ZrPdGe (Pnma)
functional: MS-B86bl
remark: doubtful: it includes the strain energy of another functional's geometry
energy of formation: -1.02 eV/atom

Fe3Co2 (P4/mmm)
functional: SevenNet-l3i5 (machine-learned potential)
volume: 11.7 Å³/atom

CrV5 (Cmmm), vanadium-site Mn (site 2 of 3), 20% Mn doping
functional: r²SCAN
density of states within about 0.4 eV of the Fermi level: 0.930 states/eV per atom

Rb2SnTe5 (Fmmm), Sb substituting for Te (6-fold site), 1 in 20
functional: GGA-PBEsol
net spin moment of the cell: 1 μB
largest spin moment on one atom: 0.275 μB

Ca4Al6O13 (I-43m), As substituting for O (3-fold site), 1 in 26
functional: LDA
calculated gap between filled and empty levels: 0.738 eV

C3HfTa3 (R3m), Ta-site Nb (site 3 of 3), 1 in every 12 substituted
functional: BEEF-vdW
remark: doubtful: it includes the strain energy of another functional's geometry
substitution energy: 0.06 eV

Co2Cu2NiPt3 (P-1)
functional: PBEsol+DMFT
calculated band gap: 0.00 eV

BiSbSc2 (P63/mmc)
functional: LDA
remark: doubtful
density of states within about 0.4 eV of the Fermi level: 0.286 states/eV per atom

Ni6TiZn (P4/mmm), neutral Ti vacancy defect, 32-atom host supercell
functional: r2SCAN+rVV10
density of states within about 0.4 eV of the Fermi level: 0.705 states/eV per atom
spin polarisation near the Fermi level: -56.93 %
net spin moment of the cell: 8.391 μB
largest spin moment on one atom: 0.517 μB

Pd3Pt (P-6m2), (11-20) face, film thickness 6.8 Å
functional: r²SCAN
work function: 4.78 eV

Cu2HgS2Se2Sn (P1)
functional: LDA
remark: doubtful: it includes the strain energy of another functional's geometry
energy of formation: -0.31 eV/atom

BiO4Ta (P-1), Bi-site Ni (site 2 of 2), 12.5% Ni doping
functional: r²SCAN
net spin moment of the cell: 1 μB
largest spin moment on one atom: 0.777 μB

BeSSe2Zn2 (Imm2), (100) face, film thickness 3.8 Å
functional: r²SCAN
electron affinity: 2.74 eV

Al3As3InSb (P3m1), (11-20) face, film thickness 4.2 Å
functional: HSE
calculated band gap: 2.45 eV

STeW (Pm), free-standing 2D crystal, 1-layer-thick film
functional: sX-LDA
calculated band gap: 1.40 eV

CaMgP2Se6 (R3)
functional: r2SCAN+D3(BJ)
energy of formation: -0.88 eV/atom